DFT results

HSE06 (partly with r²SCAN force constants) + T-matrix and Boltzmann transport predicts that a Sn-for-C substitution (Sn(C)) in 4H-CSi (4H polytype, carbon h site, +1 charge state with 1 unpaired spin, defect density 1e20 cm⁻³, without electron-phonon scattering) (remark: the same calculation in r2SCAN missed its lab check on dopants that give free carriers; the defect's scattering is probably a little low; leaves out scattering by the defect's spin or reorientation; rough, as its electronic state depends on the k-points) has a lattice thermal conductivity perpendicular to the c axis at 300 K of 121 W/(m·K) and a κL ∥ c at 300 K of 118 W/(m·K).